Simulation summary

We ran r²SCAN on tetragonal ZrPd12Bi3 (P4/mmm, no. 123) and found that its resistivity–mean free path product along the worst axis is 28.5 ×10⁻¹⁶ Ω m².
We ran r²SCAN on rhombohedral Sc4RhCu2Al (R-3m, no. 166) and found that its resistivity–mean free path product along the worst axis is 21.4 ×10⁻¹⁶ Ω m².